orthorhombic Pd8Al2Sn in Immm, 119Sn Mössbauer parameters / r2SCAN meta-GGA / isomer shift (IS) at the Sn site relative to CaSnO3 or SnO2: 1.51 mm/s / Sn quadrupole splitting: 0.32 mm/s / electric field gradient V_zz at Sn: -3.80 ×10²¹ V/m² / (V_xx − V_yy)/V_zz at the Sn site: 0.10
Sc12Cu5Sn in Immm, 119Sn Mössbauer spectrum / r2SCAN meta-GGA / isomer shift (IS) at the Sn site relative to CaSnO3 or SnO2: 1.63 mm/s / Sn quadrupole splitting: -0.53 mm/s / electric field gradient V_zz at Sn: 5.94 ×10²¹ V/m² / (V_xx − V_yy)/V_zz at the Sn site: 0.66
tetragonal SrSnS2F in P4/nmm, 119Sn Mössbauer parameters / r2SCAN meta-GGA / isomer shift (IS) at the Sn site relative to CaSnO3 or SnO2: 2.51 mm/s / Sn quadrupole splitting: 1.60 mm/s / electric field gradient V_zz at Sn: -19.3 ×10²¹ V/m² / (V_xx − V_yy)/V_zz at the Sn site: 0.00
tetragonal Ca2Rh4SnSb3 in P-4m2, 119Sn Mössbauer parameters / r2SCAN meta-GGA / isomer shift (IS) at the Sn site relative to CaSnO3 or SnO2: 1.64 mm/s / Sn quadrupole splitting: 1.18 mm/s / electric field gradient V_zz at Sn: -14.2 ×10²¹ V/m² / (V_xx − V_yy)/V_zz at the Sn site: 0.00
hexagonal Ti5Sn3P in P63/mcm, 119Sn Mössbauer parameters / r2SCAN meta-GGA / isomer shift (IS) at the Sn site relative to CaSnO3 or SnO2: 1.72 mm/s / Sn quadrupole splitting: 1.28 mm/s / electric field gradient V_zz at Sn: -14.2 ×10²¹ V/m² / (V_xx − V_yy)/V_zz at the Sn site: 0.75
monoclinic Ag6Zn5Sn in P2/m, 119Sn Mössbauer parameters / r2SCAN meta-GGA / isomer shift (IS) at the Sn site relative to CaSnO3 or SnO2: 2.02 mm/s / Sn quadrupole splitting: 0.46 mm/s / electric field gradient V_zz at Sn: -5.48 ×10²¹ V/m² / (V_xx − V_yy)/V_zz at the Sn site: 0.24
BiSnSbO6 in P-31c, 119Sn Mössbauer spectrum / r2SCAN meta-GGA / isomer shift (IS) at the Sn site relative to CaSnO3 or SnO2: 0.16 mm/s / Sn quadrupole splitting: -0.49 mm/s / electric field gradient V_zz at Sn: 5.94 ×10²¹ V/m² / (V_xx − V_yy)/V_zz at the Sn site: 0.00
YSn in Cmcm, 119Sn Mössbauer spectrum / r2SCAN meta-GGA / isomer shift (IS) at the Sn site relative to CaSnO3 or SnO2: 1.88 mm/s / Sn quadrupole splitting: 1.14 mm/s / electric field gradient V_zz at Sn: -13.5 ×10²¹ V/m² / (V_xx − V_yy)/V_zz at the Sn site: 0.29
SnGe2I6 in C2/m, 119Sn Mössbauer spectrum / r2SCAN+rVV10 / isomer shift (IS) at the Sn site relative to CaSnO3 or SnO2: 4.05 mm/s / Sn quadrupole splitting: -0.11 mm/s / electric field gradient V_zz at Sn: 1.32 ×10²¹ V/m² / (V_xx − V_yy)/V_zz at the Sn site: 0.15
tetragonal Pd6SnAs in P4/mmm, 119Sn Mössbauer parameters / r2SCAN meta-GGA / isomer shift (IS) at the Sn site relative to CaSnO3 or SnO2: 1.68 mm/s / Sn quadrupole splitting: 0.02 mm/s / electric field gradient V_zz at Sn: -0.28 ×10²¹ V/m² / (V_xx − V_yy)/V_zz at the Sn site: 0.00
monoclinic BiIn2SnSe4 in P2/m, 119Sn Mössbauer parameters / r2SCAN+rVV10 / isomer shift (IS) at the Sn site relative to CaSnO3 or SnO2: 3.54 mm/s / Sn quadrupole splitting: -0.05 mm/s / electric field gradient V_zz at Sn: 0.61 ×10²¹ V/m² / (V_xx − V_yy)/V_zz at the Sn site: 0.02
tetragonal Ru2GaSn in P4/mmm, 119Sn Mössbauer parameters / r2SCAN meta-GGA / isomer shift (IS) at the Sn site relative to CaSnO3 or SnO2: 1.22 mm/s / Sn quadrupole splitting: -0.14 mm/s / electric field gradient V_zz at Sn: 1.68 ×10²¹ V/m² / (V_xx − V_yy)/V_zz at the Sn site: 0.00
Li2NpSnBr8 in P-1, 119Sn Mössbauer spectrum / r2SCAN meta-GGA / isomer shift (IS) at the Sn site relative to CaSnO3 or SnO2: 4.19 mm/s / Sn quadrupole splitting: 0.70 mm/s / electric field gradient V_zz at Sn: -7.66 ×10²¹ V/m² / (V_xx − V_yy)/V_zz at the Sn site: 0.79
Zr4SnSi in P4/mcc, 119Sn Mössbauer spectrum / r2SCAN meta-GGA / isomer shift (IS) at the Sn site relative to CaSnO3 or SnO2: 1.74 mm/s / Sn quadrupole splitting: -1.43 mm/s / electric field gradient V_zz at Sn: 17.3 ×10²¹ V/m² / (V_xx − V_yy)/V_zz at the Sn site: 0.00
monoclinic Ca4SnBi2 in C2/m, 119Sn Mössbauer parameters / r2SCAN+rVV10 / isomer shift (IS) at the Sn site relative to CaSnO3 or SnO2: 2.13 mm/s / Sn quadrupole splitting: -3.15 mm/s / electric field gradient V_zz at Sn: 37.7 ×10²¹ V/m² / (V_xx − V_yy)/V_zz at the Sn site: 0.25
tetragonal ScPdSn4 in I4/mcm, 119Sn Mössbauer parameters / r2SCAN meta-GGA / isomer shift (IS) at the Sn site relative to CaSnO3 or SnO2: 2.21 mm/s / Sn quadrupole splitting: 0.84 mm/s / electric field gradient V_zz at Sn: 8.84 ×10²¹ V/m² / (V_xx − V_yy)/V_zz at the Sn site: 1
Sc3Ag2Sn in Cmmm, 119Sn Mössbauer spectrum / r2SCAN meta-GGA / isomer shift (IS) at the Sn site relative to CaSnO3 or SnO2: 1.85 mm/s / Sn quadrupole splitting: -0.25 mm/s / electric field gradient V_zz at Sn: 2.71 ×10²¹ V/m² / (V_xx − V_yy)/V_zz at the Sn site: 0.89
Zr5Sn3O in P63/mcm, 119Sn Mössbauer spectrum / r2SCAN meta-GGA / isomer shift (IS) at the Sn site relative to CaSnO3 or SnO2: 1.68 mm/s / Sn quadrupole splitting: 1.33 mm/s / electric field gradient V_zz at Sn: -14.1 ×10²¹ V/m² / (V_xx − V_yy)/V_zz at the Sn site: 0.94
cubic ZrRhPdSn in F-43m, 119Sn Mössbauer parameters / r2SCAN meta-GGA / isomer shift (IS) at the Sn site relative to CaSnO3 or SnO2: 1.34 mm/s / Sn quadrupole splitting: 0.00 mm/s
trigonal MgMnSnF6 in P312, 119Sn Mössbauer parameters / r2SCAN meta-GGA / isomer shift (IS) at the Sn site relative to CaSnO3 or SnO2: 4.62 mm/s / Sn quadrupole splitting: 0.08 mm/s / electric field gradient V_zz at Sn: -0.90 ×10²¹ V/m² / (V_xx − V_yy)/V_zz at the Sn site: 0.00
Sr4SnN4 in P-1, 119Sn Mössbauer spectrum / r2SCAN meta-GGA / isomer shift (IS) at the Sn site relative to CaSnO3 or SnO2: 1.00 mm/s / Sn quadrupole splitting: 0.39 mm/s / electric field gradient V_zz at Sn: -4.57 ×10²¹ V/m² / (V_xx − V_yy)/V_zz at the Sn site: 0.46
orthorhombic Mg2ZnSnF8 in Cmmm, 119Sn Mössbauer parameters / r2SCAN meta-GGA / isomer shift (IS) at the Sn site relative to CaSnO3 or SnO2: 4.58 mm/s / Sn quadrupole splitting: -0.38 mm/s / electric field gradient V_zz at Sn: 4.60 ×10²¹ V/m² / (V_xx − V_yy)/V_zz at the Sn site: 0.20
SrAg2InSn in Imm2, 119Sn Mössbauer spectrum / r2SCAN meta-GGA / isomer shift (IS) at the Sn site relative to CaSnO3 or SnO2: 1.93 mm/s / Sn quadrupole splitting: -0.49 mm/s / electric field gradient V_zz at Sn: 5.84 ×10²¹ V/m² / (V_xx − V_yy)/V_zz at the Sn site: 0.20
La2Au4SnSb in P-3m1, 119Sn Mössbauer spectrum / r2SCAN meta-GGA / isomer shift (IS) at the Sn site relative to CaSnO3 or SnO2: 1.90 mm/s / Sn quadrupole splitting: 0.81 mm/s / electric field gradient V_zz at Sn: -9.72 ×10²¹ V/m² / (V_xx − V_yy)/V_zz at the Sn site: 0.00
Pt3Sn in P63/mmc, 119Sn Mössbauer spectrum / r2SCAN meta-GGA / isomer shift (IS) at the Sn site relative to CaSnO3 or SnO2: 1.17 mm/s / Sn quadrupole splitting: 0.35 mm/s / electric field gradient V_zz at Sn: -4.24 ×10²¹ V/m² / (V_xx − V_yy)/V_zz at the Sn site: 0.00
Au4Sn3 in I-43d, 119Sn Mössbauer spectrum / r2SCAN meta-GGA / isomer shift (IS) at the Sn site relative to CaSnO3 or SnO2: 2.44 mm/s / Sn quadrupole splitting: -0.08 mm/s / electric field gradient V_zz at Sn: 0.97 ×10²¹ V/m² / (V_xx − V_yy)/V_zz at the Sn site: 0.00
tetragonal Hf3Sn in I4/mmm, 119Sn Mössbauer parameters / r2SCAN meta-GGA / isomer shift (IS) at the Sn site relative to CaSnO3 or SnO2: 1.42 mm/s / Sn quadrupole splitting: -0.14 mm/s / electric field gradient V_zz at Sn: 1.69 ×10²¹ V/m² / (V_xx − V_yy)/V_zz at the Sn site: 0.00
orthorhombic RaCaSn in Pnma, 119Sn Mössbauer parameters / r2SCAN meta-GGA / isomer shift (IS) at the Sn site relative to CaSnO3 or SnO2: 1.82 mm/s / Sn quadrupole splitting: -0.24 mm/s / electric field gradient V_zz at Sn: 2.77 ×10²¹ V/m² / (V_xx − V_yy)/V_zz at the Sn site: 0.39
orthorhombic BaAu2SnSe4 in I222, 119Sn Mössbauer parameters / r2SCAN+rVV10 / isomer shift (IS) at the Sn site relative to CaSnO3 or SnO2: 1.70 mm/s / Sn quadrupole splitting: -0.12 mm/s / electric field gradient V_zz at Sn: 1.39 ×10²¹ V/m² / (V_xx − V_yy)/V_zz at the Sn site: 0.13
orthorhombic Sr2SnGeSe5 in Cmc21, 119Sn Mössbauer parameters / r2SCAN+rVV10 / isomer shift (IS) at the Sn site relative to CaSnO3 or SnO2: 3.36 mm/s / Sn quadrupole splitting: 0.64 mm/s / electric field gradient V_zz at Sn: -7.71 ×10²¹ V/m² / (V_xx − V_yy)/V_zz at the Sn site: 0.03
tetragonal Zr2Ni2SnSb in I-42d, 119Sn Mössbauer parameters / r2SCAN meta-GGA / isomer shift (IS) at the Sn site relative to CaSnO3 or SnO2: 1.50 mm/s / Sn quadrupole splitting: 0.07 mm/s / electric field gradient V_zz at Sn: -0.89 ×10²¹ V/m² / (V_xx − V_yy)/V_zz at the Sn site: 0.00
orthorhombic Sc12Ni5Sn in Immm, 119Sn Mössbauer parameters / r2SCAN meta-GGA / isomer shift (IS) at the Sn site relative to CaSnO3 or SnO2: 1.62 mm/s / Sn quadrupole splitting: -0.45 mm/s / electric field gradient V_zz at Sn: 5.46 ×10²¹ V/m² / (V_xx − V_yy)/V_zz at the Sn site: 0.13